We ran r²SCAN+rVV10 with PBEsol's Born charges and ε∞ on a rutile (001) TiO₂/SnO₂ SL (3 and 1 cation planes in turn, stress-free, space group Imma, the ideal rutile cell's axes a ≤ b, single domain at 0 K and fixed strain) (remark: this method missed its lab check; undoped rutile TiO2 comes out much too soft) and found that its finite-field dielectric constant along the stacking direction between ±1 MV/cm is 146, its induced dipole moment per unit volume perpendicular to the layers at 1 MV/cm is 12.87 μC/cm² and its energy storage density at 1 MV/cm perpendicular to the layers is 6.00 J/cm³. When the vapor-phase ligand metathesis of Ga(CH₃)₃ with SiH₂I₂ giving Ga(CH₃)₂I and SiH₂ICH₃ is calculated with transition-state theory with Eckart tunneling on PW6B95-D3(BJ)//ωB97X-D3(BJ) (remark: not checked against measurements), the decadic logarithm of the reaction rate constant in cm³ per molecule per second at 100 °C in the high-pressure limit is -26.9, the decadic logarithm of the reaction rate constant in cm³ per molecule per second at 200 °C in the high-pressure limit is -24.4, the decadic logarithm of the reaction rate constant in cm³ per molecule per second at 300 °C in the high-pressure limit is -22.7 and the decadic logarithm of the reaction rate constant in cm³ per molecule per second at 400 °C in the high-pressure limit is -21.5. We ran r2SCAN on the Sᵢ defect in orthorhombic TiSi₂ (titanium disilicide) [Fddd, No. 70] (with a the shortest axis and c the longest) (remark: a host atom left its site as it relaxed) and found that its relaxation volume in a 192-site supercell is 17.6 Å3 and its d_min(defect–Si) is 2.18 Å. We ran r2SCAN on the Σ37 (743)[-111] symmetric tilt grain boundary in bcc W (remark: not checked against measurements; may depend on the cell's size) and found that its separation work is 5.57 J/m2. We ran ωB97M-V//ωB97X-D3(BJ) on the gas-phase abstraction SnCl4 + CH3 → SnCl3 + CH3Cl (remark: this method missed its lab check on activation energies) and found that its ΔH‡(298 K) relative to separated reactants on the doublet surface is 50.8 kJ/mol. We ran r²SCAN ΔSCF on the Asᵢ defect in zinc blende gallium monoarsenide (charge +1, atom: Ga with 4 As at 2.45 to 2.51 Å, 4.2 Å from the defect) (remark: such values missed their lab check, which had only other elements; one k-point can split like atoms by about 0.3 eV) and found that its Ga 2p core-level shift (CLS) referenced to the ideal bulk crystal is 0.31 eV, its Ga 2p initial-state CLS vs. defect-free bulk is 0.34 eV and its final-state relaxation contribution to the Ga 2p BE shift from the perfect-lattice value is -0.03 eV. When a surface Ru atom (bonded to 9 Ru, and to Al of the adsorbate; level with the adsorbate-free surface's top heavy atom; one of 2 alike) beside reacted AlMe2(OiPr) (split into C4H10AlO (on Ru) and CH3 (on Ru)) on clean Ru(0001) (coverage 0.99 per nm²) is calculated with r²SCAN ΔSCF on r²SCAN+rVV10 geometries (remark: its lab check passed, but had no case like this; other products may be lower), the EB(Ru 3d5/2) (EF = 0, calibrated to one experimental line) is 279.55 eV, the Ru 3d5/2 relative binding energy (substrate line set to zero) is -0.45 eV, the initial-state contribution to the Ru 3d5/2 core-level shift relative to the substrate peak is -0.41 eV and the core-hole screening contribution to the Ru 3d5/2 BE shift relative to the substrate signal is -0.04 eV. When the reaction Zn(C2H5)(acac)* → Zn(acac)* + C2H5* on Cu(111) (acac: acetylacetonate) is calculated with RPBE//rev-vdW-DF2 (remark: the reactant is unbound in this method, so this means little; the top lies below the separated reactants or products), the intrinsic activation energy of the surface step, from the adsorbed reactant is -0.05 eV.